Calculated properties

When COOH on Ir(111) in the presence of preadsorbed acac (1.9 ligands/nm²) (1.61 nm² cell, acac: acetylacetonate) is calculated with rev-vdW-DF2, the Bader charge on the adsorbate (net) is -0.26 e, the adsorbate-induced work function change is 0.12 eV and the ω_max of the adsorbate (harmonic) is 3129 cm^-1.
We ran r²SCAN on PBEsol geometries on randomly placed Re atoms on Cu sites in copper dialuminide (I4/mcm) (Cu-site fraction 36%, overall site fraction 11.9/100) (remark: not fully relaxed) and found that its Fermi-level DOS per atom is 0.38 states/(eV atom).